OsNb$_{15}$N$_{16}$ (Fmm2) by r2SCAN -> mass density 8.77 g/cc, energy relative to competing phases 142 meV per atom, E$_{coh}$ 6.80 eV atom⁻¹, electronic DOS g(E$_{F}$) 0.25 per eV per atom
ordered Mg$_{0.75}$Zn$_{0.25}$Te (I-42m) by r2SCAN+rVV10 -> mass density 4.20 g/cc, energy relative to competing phases 13 meV per atom, E$_{coh}$ 3.04 eV atom⁻¹
Pd$_{2}$Cu$_{5}$ (C2/c) by r2SCAN+rVV10 -> mass density 10.17 g/cc, energy relative to competing phases 26 meV per atom, E$_{coh}$ 4.30 eV atom⁻¹, electronic DOS g(E$_{F}$) 0.31 per eV per atom
Be$_{15}$Sn$_{16}$CP$_{32}$ (P-4) by r2SCAN -> mass density 4.00 g/cc, energy relative to competing phases 71 meV per atom, E$_{coh}$ 3.72 eV atom⁻¹, electronic DOS g(E$_{F}$) 0.09 per eV per atom
CaLa3O4Se3 (Amm2) by r2SCAN -> mass density 5.48 g/cc, energy relative to competing phases 43 meV per atom, E$_{coh}$ 5.88 eV atom⁻¹, electronic DOS g(E$_{F}$) 0.13 per eV per atom
Er3As2Te (P-3m1) by r2SCAN+rVV10 -> mass density 8.68 g/cc, energy relative to competing phases 3 meV per atom, electronic DOS g(E$_{F}$) 0.21 per eV per atom
Cu$_{2}$ZnSiSeS$_{3}$ (P1) by r2SCAN -> mass density 4.40 g/cc, energy relative to competing phases 5 meV per atom, E$_{coh}$ 3.79 eV atom⁻¹
Nb4InC2As (P-6m2) by r2SCAN -> mass density 8.03 g/cc, energy relative to competing phases 13 meV per atom, E$_{coh}$ 6.41 eV atom⁻¹, electronic DOS g(E$_{F}$) 0.42 per eV per atom
CaCd$_{2}$O$_{3}$ (P-3m1) by r2SCAN -> mass density 6.55 g/cc, energy relative to competing phases 5 meV per atom, E$_{coh}$ 4.03 eV atom⁻¹
HgBeS2 (I-42d) by r2SCAN+rVV10 -> mass density 5.99 g/cc, energy relative to competing phases 41 meV per atom, E$_{coh}$ 3.39 eV atom⁻¹
Y5Si4 (P21/c) by r2SCAN -> mass density 4.37 g/cc, energy relative to competing phases 11 meV per atom, E$_{coh}$ 5.20 eV atom⁻¹, electronic DOS g(E$_{F}$) 0.44 per eV per atom [experiment: Y5Si4 (phase not stated): density = 4.51 g/cm³ (X-ray)]
BaGaAlS$_{4}$ (P4/nbm) by r2SCAN -> mass density 3.31 g/cc, energy relative to competing phases 9 meV per atom, E$_{coh}$ 4.46 eV atom⁻¹